Computed values

HSE run on AgYBaSeS2 [Cmcm, no. 63] finished: calculated smallest direct gap = 2.53 eV, calculated band gap including spin-orbit coupling = 2.29 eV